Computed values

## reaction Ta(CH3)3Cl2(g) → 3/5 TaC(s) + 3/20 C(s) + 2/5 TaCl5(g) + 9/4 CH4(g)
RPBE//rev-vdW-DF2 results
remark: this method missed its lab check, putting depositions too far uphill
reaction energy without zero-point or thermal corrections: -2.28 eV
Gibbs reaction energy at 200 °C, all gases at 1 bar each: -3.01 eV
Gibbs reaction energy at 300 °C, all gases at 1 bar each: -3.16 eV
Gibbs reaction energy at 400 °C, all gases at 1 bar each: -3.29 eV

## deposition of TaN(s) from TaBr₅(g) and 5 N₂H₄(g), releasing 2 N₂(g), 5 HBr(g) and 5 NH₃(g)
optB88-vdW//rev-vdW-DF2 results
remark: this method missed its lab check, putting depositions too far uphill
reaction energy without zero-point or thermal corrections: -3.94 eV
Gibbs reaction energy at 200 °C, all gases at 1 bar each: -8.73 eV
Gibbs reaction energy at 300 °C, all gases at 1 bar each: -9.53 eV
Gibbs reaction energy at 400 °C, all gases at 1 bar each: -10.33 eV

## reaction WO2Cl2(g) + CH3OH(g) → W(s) + CO2(g) + 2 HCl(g) + H2O(g)
RPBE//rev-vdW-DF2 results
remark: this method missed its lab check, putting depositions too far uphill
reaction energy without zero-point or thermal corrections: 1.72 eV
Gibbs reaction energy at 200 °C, all gases at 1 bar each: 0.40 eV
Gibbs reaction energy at 300 °C, all gases at 1 bar each: 0.16 eV
Gibbs reaction energy at 400 °C, all gases at 1 bar each: -0.08 eV

## reaction Pt(MeCp)(CH3)3(g) + 18 N2O(g) → Pt(s) + 9 CO2(g) + 8 H2(g) + 18 N2(g)
optB88-vdW//rev-vdW-DF2 results
remark: this method missed its lab check, putting depositions too far uphill
reaction energy without zero-point or thermal corrections: -42.35 eV
Gibbs reaction energy at 200 °C, all gases at 1 bar each: -54.73 eV
Gibbs reaction energy at 300 °C, all gases at 1 bar each: -56.85 eV
Gibbs reaction energy at 400 °C, all gases at 1 bar each: -59.03 eV

## the reaction Ir(CH2CHCH2)3(g) → Ir(s) + 3 CH2CCH2(g) + 3/2 H2(g)
rev-vdW-DF2 results
remark: this method missed its lab check, putting depositions too far uphill
reaction energy without zero-point or thermal corrections: 3.36 eV
Gibbs reaction energy at 200 °C, all gases at 1 bar each: 0.15 eV
Gibbs reaction energy at 300 °C, all gases at 1 bar each: -0.41 eV
Gibbs reaction energy at 400 °C, all gases at 1 bar each: -0.97 eV

## the reaction Ti(CH3)2Cp2(g) + 4 SiH3Cl(g) → TiSi2(s) + 2 SiCl2(g) + 5 C2H4(g) + 2 CH4(g)
rev-vdW-DF2 results
remark: this method missed its lab check, putting depositions too far uphill
reaction energy without zero-point or thermal corrections: 0.87 eV
Gibbs reaction energy at 200 °C, all gases at 1 bar each: -1.65 eV
Gibbs reaction energy at 300 °C, all gases at 1 bar each: -2.28 eV
Gibbs reaction energy at 400 °C, all gases at 1 bar each: -2.88 eV

## reaction ZrCp2Cl2(g) + 2 SiH3CH3(g) → ZrSi2(s) + 2 CpH(g) + 2 CH4(g) + 2 HCl(g)
optB88-vdW//rev-vdW-DF2 results
remark: this method missed its lab check, putting depositions too far uphill
reaction energy without zero-point or thermal corrections: 3.03 eV
Gibbs reaction energy at 200 °C, all gases at 1 bar each: 1.30 eV
Gibbs reaction energy at 300 °C, all gases at 1 bar each: 0.93 eV
Gibbs reaction energy at 400 °C, all gases at 1 bar each: 0.56 eV

## reaction Rh(hfac)(CO)2(g) + AlH3(N(CH3)3)(g) → Rh(s) + AlH2(hfac)(g) + N(CH3)3(g) + 2 CO(g) + 1/2 H2(g), hfac: hexafluoroacetylacetonate
r2SCAN+rVV10//rev-vdW-DF2 results
remark: this method missed its lab check, putting depositions too far uphill
reaction energy without zero-point or thermal corrections: 0.34 eV
Gibbs reaction energy at 200 °C, all gases at 1 bar each: -1.51 eV
Gibbs reaction energy at 300 °C, all gases at 1 bar each: -1.86 eV
Gibbs reaction energy at 400 °C, all gases at 1 bar each: -2.21 eV